Calculated properties

r2SCAN predicts that Ta5RhPt4 in P4/mmm has a states at the Fermi level per eV per atom of its element (Ta 5d) of 0.77, a states at the Fermi level per eV per atom of its element (Rh 4d) of 0.34 and a states at the Fermi level per eV per atom of its element (Pt 5d) of 0.25.

r²SCAN+U gives Mn4OF8 in Cc a mean Bader charge (Mn) of 1.81 e, a mean Bader charge (O) of -1.08 e and a mean Bader charge (F) of -0.77 e.

r2SCAN gives LaYAl6 in P-6m2 a nearest neighbours (Al–Al) of 2.71 Å, a nearest neighbours (Y–Al) of 3.15 Å and a nearest neighbours (La–Al) of 3.17 Å.

r2SCAN predicts that BaAl3 in Pmma has a volume of 26 Å³ per atom.

r2SCAN gives Sr3AlSn3 in C2/m a mean Bader basin volume (Sr) of 22.2 Å³, a mean Bader basin volume (Al) of 20.7 Å³ and a mean Bader basin volume (Sn) of 45.3 Å³.

r2SCAN predicts that La6FeCoSn2 in I4mm has a density of 6.76 g/cm³.

r2SCAN gives ZrMn3B2 in P6/mmm a mean Bader basin volume (Zr) of 13.7 Å³, a mean Bader basin volume (Mn) of 11.3 Å³ and a mean Bader basin volume (B) of 10.3 Å³.

r2SCAN gives WPd6Zn in P4/mmm a shear modulus of 86.2 GPa, a Young's modulus of 226 GPa, a Poisson ratio of 0.31, a density of 12.5 g/cm³, a hydrostatic bulk modulus of 199 GPa and a universal anisotropy index of 0.40.

r2SCAN predicts that ErNiGa2 in Cmcm has a shear modulus of 59.8 GPa, a Young's modulus of 151 GPa, a Poisson ratio of 0.26, a density of 9.13 g/cm³, a hydrostatic bulk modulus of 105 GPa and a universal anisotropy index of 0.72.

r2SCAN predicts that RhPdPt4 in Fddd has a mean Bader charge (Rh) of 0.27 e, a mean Bader charge (Pd) of 0.14 e and a mean Bader charge (Pt) of -0.10 e.

r2SCAN predicts that Sc2RhGa in P4/mmm has a resistivity times mean free path along worst axis of 12.9 ×10⁻¹⁶ Ω m².

r2SCAN gives Y3Mg2Ag in P4/mmm a reflectance (450 nm) of 47 %, a reflectance (550 nm) of 52 %, a reflectance (633 nm) of 53 % and a reflectance (650 nm) of 53 %.